gaseous GaClI2, name: chlorodiiodogallium
functional: B2GP-PLYP-D3(BJ)//ωB97X-D3(BJ)
ionization energy without geometry relaxation: 9.83 eV

gaseous CCl2, name: dichloromethylene
functional: r2SCAN-D4//ωB97X-D3(BJ)
remark: this method's mean absolute error is over its lab check's limit
ionization energy without geometry relaxation: 9.74 eV
adiabatic electron affinity (EA_a): 1.78 eV

gaseous WOCl3, name: trichlorooxotungsten
functional: r2SCAN-D4//ωB97X-D3(BJ)
remark: not checked against measurements
ionization energy without geometry relaxation: 8.21 eV
adiabatic ionisation potential (AIP): 7.82 eV
EA_vert: 1.82 eV
adiabatic electron affinity (EA_a): 2.22 eV
vertical electron detachment energy of the anion: 2.69 eV

gaseous AlFI2, name: fluorodiiodoaluminium
functional: ωB97M-V//ωB97X-D3(BJ)
ionization energy without geometry relaxation: 10.01 eV
adiabatic ionisation potential (AIP): 9.76 eV

gaseous CrO2Cl(NH2), name: amidochlorodioxochromium
functional: r2SCAN-D4//ωB97X-D3(BJ)
remark: not checked against measurements; the double hybrid and the other functionals disagree
ionization energy without geometry relaxation: 10.51 eV
adiabatic ionisation potential (AIP): 10.20 eV
EA_vert: 1.72 eV
adiabatic electron affinity (EA_a): 2.55 eV
vertical electron detachment energy of the anion: 3.35 eV

gaseous Ta(NtBu)(NMe2)3, name: (tert-butylimido)tris(dimethylamido)tantalum
functional: ωB97M-V//ωB97X-D3(BJ)
remark: not checked against measurements
ionization energy without geometry relaxation: 7.42 eV
adiabatic ionisation potential (AIP): 7.10 eV

gaseous InCl3(AsH3), name: (arsine)trichloroindium
functional: CCSD(T)//ωB97X-D3(BJ)
remark: not checked against measurements
ionization energy without geometry relaxation: 10.99 eV
EA_vert: 0.53 eV
EA_ad (anion is a loosely bound fragment complex): 1.96 eV
vertical electron detachment energy of the weakly bound anionic fragment complex: 3.49 eV

gaseous HONO, name: nitrous acid
functional: PBE0-D3(BJ)//ωB97X-D3(BJ)
ionization energy without geometry relaxation: 11.47 eV
adiabatic ionisation potential (AIP): 10.65 eV

gaseous Al(allyl)Me2, name: (allyl)dimethylaluminium
functional: CCSD(T)//ωB97X-D3(BJ)
remark: not checked against measurements
ionization energy without geometry relaxation: 8.69 eV
adiabatic ionisation potential (AIP): 7.85 eV

gaseous BrF5, name: bromine pentafluoride
functional: PBE0-D3(BJ)//ωB97X-D3(BJ)
remark: not checked against measurements
ionization energy without geometry relaxation: 13.37 eV
adiabatic ionisation potential (AIP): 12.84 eV
EA_vert: 1.44 eV
adiabatic electron affinity (EA_a): 3.81 eV
vertical electron detachment energy of the anion: 5.62 eV

gaseous SeH(NH2), name: amidohydridoselenium
functional: CCSD(T)//ωB97X-D3(BJ)
remark: not checked against measurements
ionization energy without geometry relaxation: 9.35 eV
adiabatic ionisation potential (AIP): 8.46 eV
EA_ad (anion is a loosely bound fragment complex): 0.17 eV
vertical electron detachment energy of the weakly bound anionic fragment complex: 2.53 eV

gaseous Sn(dmamp)2, name: bis(1-dimethylamino-2-methyl-2-propoxo)tin
functional: ωB97M-V//ωB97X-D3(BJ)
remark: not checked against measurements
ionization energy without geometry relaxation: 7.20 eV
adiabatic ionisation potential (AIP): 6.73 eV

gaseous Sn(tBu)(NMe2)2, name: (tert-butyl)bis(dimethylamido)tin
functional: r2SCAN-D4//ωB97X-D3(BJ)
remark: not checked against measurements
ionization energy without geometry relaxation: 6.22 eV
adiabatic ionisation potential (AIP): 6.06 eV
EA_vert: 1.18 eV
adiabatic electron affinity (EA_a): 1.88 eV
vertical electron detachment energy of the anion: 2.07 eV

gaseous Ni(C2H4)(CO), name: carbonyl(ethylene)nickel
functional: B2GP-PLYP-D3(BJ)//ωB97X-D3(BJ)
remark: not checked against measurements; the double hybrid and the other functionals disagree
ionization energy without geometry relaxation: 8.72 eV
adiabatic ionisation potential (AIP): 8.41 eV

gaseous SnMe2(NH2)2, name: diamidodimethyltin
functional: ωB97M-V//ωB97X-D3(BJ)
remark: not checked against measurements
ionization energy without geometry relaxation: 8.77 eV
adiabatic ionisation potential (AIP): 8.09 eV

gaseous TiCpMe3, name: (cyclopentadienyl)trimethyltitanium
functional: PBE0-D3(BJ)//ωB97X-D3(BJ)
remark: not checked against measurements
ionization energy without geometry relaxation: 8.77 eV
adiabatic ionization potential with rearrangement of the cation: 6.21 eV
EA_vert: 0.14 eV
adiabatic electron affinity (EA_a): 0.65 eV
vertical electron detachment energy of the anion: 0.97 eV